Simulation summary

orthorhombic titanium disilicide [#63], Au substituting for Ti
functional: RPBE on r2SCAN geometries
remark: not checked against measurements
solution energy of Au relative to bulk Au and bulk Ti: 4.14 eV

hafnon (hafnium silicate), Ti–vacancy complex (Ti_Hf–V_Si), energetically preferred configuration in each charge state
functional: DFT-HSE06
remark: not checked against measurements
(-/3-) transition level above the valence band: 2.91 eV
pressure dependence of the (-1/-3) level above E_V, d(E_T − E_V)/dP: 14 meV/GPa
pressure derivative of the (-1/-3) level depth below the conduction-band minimum: 11 meV/GPa

m-hafnia, Ti–H complex (Ti_Hf–H_i), spin magnetic moments of 1 and 2 μB in charge states -2 and -3, respectively
functional: DFT-HSE06
remark: the pair isn't bound at some charges
(2-/3-) triple acceptor level above the valence band: 5.51 eV
(2-/3-) triple acceptor level below the conduction band: 0.21 eV

substitutional magnesium on an ruthenium site in a-Ru80P20, arithmetic mean over sites
functional: PBEsol on r2SCAN geometries
remark: not checked against measurements; a learned potential made the glass; other atoms move most in some hops; some hops end in hardly any well; only 2 sites gave a value; sites were chosen for an easy hop of the host's atom
migration energy for exchange with a neighbouring Ru vacancy: 0.30 eV

gas-phase dissociative ionization e⁻ + PdCl2(cod) → PdCl(cod) + Cl⁺ + 2 e⁻, cod: 1,5-cyclooctadiene
functional: PBE0-D3(BJ)//ωB97X-D3(BJ)
remark: not checked against measurements
thermodynamic threshold energy at 0 K: 15.90 eV

2H-MoS2 (P63/mmc) with V on 3.12% of the Mo sites (5.8×10²⁰ cm⁻³), bulk layered crystal, periodic array of neutral dopants, at the undoped r2SCAN+rVV10 lattice, no spin-orbit coupling
functional: LAK on r2SCAN+rVV10 geometries
remark: the same calculation in HSE06 missed its lab check
hole effective mass from the plasma frequency: 0.857 m0
unscreened Drude plasma energy: 0.963 eV

adsorbed atomic nitrogen on the pristine β-Si3N4(10-10) surface, coverage of 0.76 nm⁻²
functional: r2SCAN+rVV10
remark: a bond of the surface opens
min. d(N–Si), adsorbate N to surface Si: 1.75 angstrom

a-InGaZnO (In:Ga:Zn = 2:1:3), H atom (neighbours Zn at 1.55 Å (which has 3 O), Zn at 1.75 Å (4 O), Zn at 1.92 Å (4 O); nearest O at 2.13 and 2.72 Å) at interstitial H (charge -1; as H on metal; nearest metals Zn at 1.5 Å, Zn at 1.8 Å, Zn at 1.9 Å, Zn at 2.9 Å and Zn at 3.4 Å)
functional: LAK on r2SCAN geometries
remark: such values missed their lab check, which had only other elements; a learned potential made the glass; usually not the lowest form at this charge; includes a lasting rearrangement of the glass
quadrupolar coupling C_Q(²H): 0.089 MHz
asymmetry parameter η of the electric field gradient tensor: 0.35

wurtzite gallium nitride, S–vacancy complex (S_N–V_Ga), charge 0, spin 1, about C1 symmetry, nucleus: Ga with 4 N at 1.93 to 1.97 Å, 1.93 Å from the atom with the most spin
functional: DD-PBE0 on HSE06 geometries
remark: the isotropic part lacks core polarization
Fermi contact term for ⁶⁹Ga: -45.6 MHz
anisotropic part (A∥ − a_iso)/2 of the ⁶⁹Ga hyperfine interaction: 0.39 MHz

amorphous indium zinc oxide with an atomic In:Zn ratio of 2:1, In atom (bonded to 5 O; 3.74 Å from the defect) at an O vacancy holding one H (charge +1; as H on metal; the missing O was bonded to 4 In; nearest metals In at 1.9 Å, In at 2.4 Å, In at 2.4 Å, In at 2.8 Å and Zn at 3.5 Å)
functional: DFT-r2SCAN
remark: not checked against measurements; a learned potential made the glass; without the cell's charged background, about 0.2 eV higher per unit of positive charge; with the core hole its sign may differ
initial-state ΔBE(In 1s) vs. the In mean in the defect-free film: 0.34 eV
In 1s binding energy shift in the initial-state approximation, relative to the same atom without the defect: -0.03 eV

elementary step SiCl4* → SiCl3* + Cl* on CoSi(100) (Co/Si termination) precovered with 1.9 ethylcyclopentadienyl (EtCp) per nm², 1.56 nm² of surface per periodic cell
functional: RPBE//rev-vdW-DF2
remark: DFT didn't follow the whole path; the clean surface's cell may differ in width
transition-state destabilisation relative to the clean surface, both energies referenced to the gas (positive = less stable): 0.22 eV

F interstitial diffusion within the plane of the Σ5 (310)[001] symmetric tilt GB in CsCl-type RhAl
functional: RPBE
remark: not checked against measurements
migration barrier E_m, [001] direction: 0.75 eV
migration barrier E_m, [1-30] direction: 2.75 eV
lowest-direction migration energy relative to bulk: 0.22 eV
migration barrier in the easiest direction minus the bulk's, plus the segregation energy: -2.60 eV